We ran r²SCAN+rVV10 on the (11-20) face of 4H-SiC, initially bare, after uptake of 7.5 F per square nanometre (1.07 nm² cell) (remark: this method missed its lab check on level shifts) and found that its Ev of the slab's upper half relative to E_vac is -7.19 eV and its E_CBM − E_vac for the slab's top half is -5.90 eV.
We ran r²SCAN ΔSCF on r²SCAN+rVV10 geometries on a Ru atom (in C8H10O2Ru; bonded to 6 C, and to O of the surface) of the adsorbed product of the step Ru(dmbd)(CO)3 → Ru(dmbd)(CO)2* + CO (dmbd = 2,3-dimethylbutadiene) on hydroxylated (-111) face of monoclinic-phase HfO2 bearing 2.3 terminal and 2.3 bridging OH groups per square nanometer (coverage 0.76 per nm²) (remark: not checked against measurements; the product may have lower forms; less sure for a transition metal in a compound) and found that its core-level Ru 3d5/2 binding-energy shift (relative to Ru bonded to 7 C in gaseous Ru(dmbd)(CO)3) is -1.09 eV, its initial-state part of the Ru 3d5/2 shift (relative to Ru bonded to 7 C in gaseous Ru(dmbd)(CO)3) is -0.24 eV and its final-state (screening) part of the Ru 3d5/2 shift (relative to Ru bonded to 7 C in gaseous Ru(dmbd)(CO)3) is -0.85 eV.
When a surface Cl atom (with no bond; accepting an H bond from N; 1.0 Å below the adsorbate-free surface's top heavy atom) beside reacted tBuNH2 (bonded to the surface, from which Cl came loose) on Si(100)-(2×1), with one Cl on each dimer atom (coverage 0.85 per nm²) is calculated with r²SCAN ΔSCF on r²SCAN+rVV10 geometries (remark: other products may be lower), the Cl 2p3/2 BE (vs. E_vac of the adsorbate-free surface, one-point calibration to experiment) is 202.96 eV.
When the reaction Si2H6* → 2 SiH3* on Si-terminated IrSi(011) (axes b < a < c) precovered with 5.1 F per nm² (1.57 nm² cell) is calculated with harmonic transition-state theory on r²SCAN+rVV10//rev-vdW-DF2 (remark: the same calculation in rev-vdW-DF2 missed its lab check on clean surfaces' barriers; only an estimate, as no saddle converged; further bonds break past the saddle), the common logarithm of the rate constant of the back reaction in s⁻¹ per site, at 300 °C and unit coverages is -17.0.
We ran harmonic transition-state theory on rev-vdW-DF2 on the step CH3OH* + F* → CH3O* + HF* on Mo(321) with a preadsorbed F coverage of 10.8 nm⁻² (1.11 nm² cell) (remark: this method missed its lab check on clean surfaces' barriers) and found that its log10 of the forward rate coefficient in s⁻¹ per surface site at 200 °C, for unit coverages of the reactants is 10.8, its log10 of the forward rate coefficient in s⁻¹ per surface site at 300 °C, for unit coverages of the reactants is 11.2, its log10 of the forward rate coefficient in s⁻¹ per surface site at 400 °C, for unit coverages of the reactants is 11.5 and its common logarithm of the rate constant of the back reaction in s⁻¹ per site, at 300 °C and unit coverages is 8.5.
When the elementary step SiHCl3* → SiHCl2* + Cl* on NbSi2(10-12) (Si termination) with N(CH3)2 pre-adsorbed at 3.9 per nm² (1.53 nm² cell) is calculated with harmonic transition-state theory on rev-vdW-DF2 (remark: this method missed its lab check on clean surfaces' barriers; the surface itself rearranges; the layer rearranges into a higher form than its reference, and a lower one may exist; the barrier may be too low, as DFT didn't follow the whole path), the common logarithm of the rate constant of the back reaction in s⁻¹ per site, at 300 °C and unit coverages is 1.0.
When a single Au adatom on Cu(110) under 1.5% of biaxial compression is calculated with transition-state theory on RPBE with r²SCAN+rVV10's prefactor (remark: not checked against measurements; the prefactor is assumed, and may be tenfold off), the exchange rate per path with a surface atom at 25 °C is 1.8e+07 s⁻¹, the exchange rate per path with a surface atom at 100 °C is 1.8e+08 s⁻¹, the exchange rate per path with a surface atom at 250 °C is 2.4e+09 s⁻¹ and the exchange rate per path with a surface atom at 400 °C is 1e+10 s⁻¹.
When a single Mg adatom on clean GaN(10-10) is calculated with transition-state theory on PBEsol (remark: the same calculation in r2SCAN+rVV10 missed its lab check on barriers; the adatom is metastable, as it's lower once it enters or rearranges the surface; the prefactor is assumed, and may be tenfold off), the single-path hopping rate in the most favorable direction at 25 °C is 6.9e+08 s⁻¹, the single-path hopping rate in the most favorable direction at 100 °C is 5.4e+09 s⁻¹, the single-path hopping rate in the most favorable direction at 250 °C is 6.1e+10 s⁻¹ and the single-path hopping rate in the most favorable direction at 400 °C is 2.5e+11 s⁻¹.
We ran r²SCAN+rVV10 on a neutral Pb atom on Si's site in clean Si(001)-2×1, with its top layer of As (2.36 nm² cell) (remark: this method missed its lab check) and found that its ΔE_seg (L9 → L2), <0 favourable is -0.65 eV, its energy of the atom in the third layer between the dimer rows relative to the ninth layer is -0.49 eV, its segregation energy from the ninth to the fourth atomic layer (between the dimer rows), negative if favourable is -0.36 eV, its energy of the atom in the fourth layer under a dimer row relative to the ninth layer is 0.26 eV and its ΔE_seg (L9 → L6), <0 favourable is -0.02 eV.
We ran r²SCAN+rVV10 on the reaction In-O + H2 → In-H + H-O of one molecule with one In-O bond in amorphous In2O3 (at one 2.11 Å bond picked for a low transition state, with the attacked In bonded to 5 O, and the leaving O to 4 In at angles of 105°, 109° and 121° to the bond, in the product) (remark: a learned potential made the glass; other bonds change too; reducing the cations instead may be far more favourable; the molecule falls apart with no barrier; the attacked bond doesn't fully break) and found that its Bader effective charge of the In being attacked is 1.88 e, its Bader charge on the leaving O atom is -1.27 e, its net atomic charge of the molecule's attacking H from Bader analysis is -0.44 e and its net Bader charge on the transferring H is 0.61 e.
We ran r²SCAN+rVV10//rev-vdW-DF2 on AlCp adsorbed on Al-terminated D023-ZrAl3(110) (remark: the same calculation in rev-vdW-DF2 missed its lab check) and found that its formation energy (against AlCp(g)) is -2.12 eV and its energy of formation from Al(s), CH4(g) and H2(g) is 5.63 eV.
When a substitutional Tc impurity at the Zr site in monoclinic zirconia (P21/c) (charge -3, spin 1, about C1 symmetry, nucleus: Zr with 7 O at 2.05 to 2.29 Å, 3.19 Å from the atom with the most spin) is calculated with r²SCAN on HSE06 geometries (remark: hardly checked against measurements for such a metal; this charge is never the stable one; the ground state is unsure; the isotropic part is numerically unsure by about 3 MHz; the isotropic part lacks core polarization; in a test radical the isotropic part was over 25% off the all-electron value), the ⁹¹Zr isotropic hyperfine coupling constant is -5.69 MHz.